Calculated properties

the reaction Rh(CH2CHCH2)3* → Rh(CH2CHCH2)2(CH2CHCH)* + H* on Rh(211) precovered with 7.9 NH per nm², 1.78 nm² cell by harmonic transition-state theory on r2SCAN+rVV10//rev-vdW-DF2 (remark: the same calculation in rev-vdW-DF2 missed its lab check on clean surfaces' barriers; an adsorbed state may be short-lived; the layer rearranges into a higher form than its reference, and a lower one may exist; the barrier may be too low, as DFT didn't follow the whole path; the slab's lower magnetic state isn't used; may be too fast, as any rise to the separated fragments isn't counted) -> log10 of the rate constant of the forward reaction in s⁻¹ at 200 °C 3.6, log10 of the rate constant of the forward reaction in s⁻¹ at 300 °C 5.3, log10 of the rate constant of the forward reaction in s⁻¹ at 400 °C 6.5
CH3Cl(ads) → CH3(ads) + Cl(ads) on Al-terminated NiAl(100) by harmonic transition-state theory on rev-vdW-DF2 (remark: this method missed its lab check on barriers) -> log10 of the rate constant of the forward reaction in s⁻¹ at 200 °C 11.5, log10 of the rate constant of the forward reaction in s⁻¹ at 300 °C 11.9, log10 of the rate constant of the forward reaction in s⁻¹ at 400 °C 12.1, log10 of the site-normalized backward rate constant in s⁻¹ at unit coverages, 300 °C -11.7, reactive sticking coefficient at 300 °C (log10) -0.1
reaction Ti(N(CH3)2)4* → Ti(N(CH3)2)3* + N(CH3)2* on Si-terminated C54-TiSi2(111) precovered with 3.9 N(CH3)2 per nm², surface cell area 1.82 nm² by harmonic transition-state theory on RPBE//rev-vdW-DF2 (remark: the search may have missed a lower arrangement of the layer; may be too fast, as any rise to the separated fragments isn't counted; the reactant is unbound in this method, so this means little) -> log10 of the rate constant of the forward reaction in s⁻¹ at 200 °C -24.9, log10 of the rate constant of the forward reaction in s⁻¹ at 300 °C -18.7, log10 of the rate constant of the forward reaction in s⁻¹ at 400 °C -14.4
reaction Al(iPr-amd)* → Al* + iPr-amd* on Al/Cu-terminated η2-CuAl(001) (axes b < c < a), iPr-amd: N,N'-diisopropylacetamidinate by harmonic transition-state theory on optB88-vdW//rev-vdW-DF2 (remark: the same calculation in rev-vdW-DF2 missed its lab check on barriers) -> log10 of the rate constant of the forward reaction in s⁻¹ at 200 °C 6.2, log10 of the rate constant of the forward reaction in s⁻¹ at 300 °C 7.3, log10 of the rate constant of the forward reaction in s⁻¹ at 400 °C 8.1, log10 of the site-normalized backward rate constant in s⁻¹ at unit coverages, 300 °C 3.2
reaction SiH4* + Br* -> SiH3* + HBr* on silicon-terminated Mo3Si(110) precovered with 7.4 Br/nm², surface cell area 1.35 nm² by harmonic transition-state theory on optB88-vdW//rev-vdW-DF2 (remark: the same calculation in rev-vdW-DF2 missed its lab check on clean surfaces' barriers; the barrier may be too high, as the path starts above the reactants' lowest state; the layer rearranges into a higher form than its reference, and a lower one may exist; only an estimate, as no saddle converged) -> log10 of the forward rate constant in s⁻¹ at 200 °C, per site at unit coverages -26.4, log10 of the forward rate constant in s⁻¹ at 300 °C, per site at unit coverages -20.0, log10 of the forward rate constant in s⁻¹ at 400 °C, per site at unit coverages -15.4
reaction H2* + Br* -> HBr* + H* on molybdenum/silicon-terminated tetragonal MoSi2(110) by harmonic transition-state theory on rev-vdW-DF2 (remark: this method missed its lab check on barriers) -> log10 of the forward rate constant in s⁻¹ at 200 °C, per site at unit coverages -1.6, log10 of the forward rate constant in s⁻¹ at 300 °C, per site at unit coverages 0.8, log10 of the forward rate constant in s⁻¹ at 400 °C, per site at unit coverages 2.5, log10 of the site-normalized backward rate constant in s⁻¹ at unit coverages, 300 °C 12.0
BH2OC(CH3)(CHC(CH3)(O))* → BHOC(CH3)(CHC(CH3)(O))* + H* on Mo(110) by harmonic transition-state theory on r2SCAN+rVV10//rev-vdW-DF2 (remark: the same calculation in rev-vdW-DF2 missed its lab check on barriers; a lower, chelated state may have been missed) -> log10 of the rate constant of the forward reaction in s⁻¹ at 200 °C 10.7, log10 of the rate constant of the forward reaction in s⁻¹ at 300 °C 11.3, log10 of the rate constant of the forward reaction in s⁻¹ at 400 °C 11.8
reaction Ni(PF3)* → Ni* + PF3* on Ni-terminated δ-Ni2Si(100) (axes b < a < c) precovered with 1.9 PF3 per nm², surface cell area 1.05 nm² by harmonic transition-state theory on RPBE//rev-vdW-DF2 -> log10 of the rate constant of the forward reaction in s⁻¹ at 200 °C 1.9, log10 of the rate constant of the forward reaction in s⁻¹ at 300 °C 3.8, log10 of the rate constant of the forward reaction in s⁻¹ at 400 °C 5.1, log10 of the site-normalized backward rate constant in s⁻¹ at unit coverages, 300 °C 4.8
the reaction NiCp(NO)* → Ni(NO)* + (Cp)* on Al-terminated Ni2Al3(10-11) by harmonic transition-state theory on rev-vdW-DF2 (remark: this method missed its lab check on barriers; it probably has a faster way to split; no saddle, and the path may rise further) -> log10 of the rate constant of the forward reaction in s⁻¹ at 200 °C 10.2, log10 of the rate constant of the forward reaction in s⁻¹ at 300 °C 10.7, log10 of the rate constant of the forward reaction in s⁻¹ at 400 °C 11.1, reactive sticking coefficient at 300 °C (log10) 0.0
surface reaction COOH* → CO2* + H* over θ-CuAl2(101) (Al/Cu termination) by harmonic transition-state theory on optB88-vdW//rev-vdW-DF2 (remark: the same calculation in rev-vdW-DF2 missed its lab check on barriers) -> log10 of the rate constant of the forward reaction in s⁻¹ at 200 °C 5.6, log10 of the rate constant of the forward reaction in s⁻¹ at 300 °C 6.9, log10 of the rate constant of the forward reaction in s⁻¹ at 400 °C 7.9, log10 of the site-normalized backward rate constant in s⁻¹ at unit coverages, 300 °C 2.6
the reaction AlH2(Cp)* → AlH2* + (Cp)* on Al/Rh-terminated RhAl(110) by harmonic transition-state theory on r2SCAN+rVV10//rev-vdW-DF2 (remark: the same calculation in rev-vdW-DF2 missed its lab check on barriers; an adsorbate's ring lies on the surface, and has nearly left its metal) -> log10 of the rate constant of the forward reaction in s⁻¹ at 200 °C 8.9, log10 of the rate constant of the forward reaction in s⁻¹ at 300 °C 9.8, log10 of the rate constant of the forward reaction in s⁻¹ at 400 °C 10.4
reaction Ru(Me-amd)2(CO)2* + O* → Ru(Me-amd)(CO)2* + CH3NC(CH3)(O)NCH3* on Ru(0001), Me-amd: N,N'-dimethylacetamidinate by harmonic transition-state theory on r2SCAN+rVV10//rev-vdW-DF2 (remark: the same calculation in rev-vdW-DF2 missed its lab check on barriers; the saddle is only one stage's, and another may be higher; the barrier may be far too high, as the path may not begin at the reactant's lowest pose; DFT didn't follow the whole path) -> log10 of the forward rate constant in s⁻¹ at 200 °C, per site at unit coverages -13.6, log10 of the forward rate constant in s⁻¹ at 300 °C, per site at unit coverages -9.0, log10 of the forward rate constant in s⁻¹ at 400 °C, per site at unit coverages -5.7